1. MgBr2 on phosphorene: r²SCAN+rVV10 binding energy 12.3 meV/Å², spacing 3.58 Å, interface dipole -0.119 eV